Calculated properties

Formula; Symmetry; Method; Result
InNi2Sc2; No. 141; r²SCAN; "density 6.15 g/cm³; energy above competing phases 17 meV/atom; cohesive energy 4.48 eV/atom; states at Fermi level 0.57 per eV per atom"
TaRhO4; No. 13; r²SCAN; "density 8.58 g/cm³; energy above competing phases 10 meV/atom; cohesive energy 6.28 eV/atom"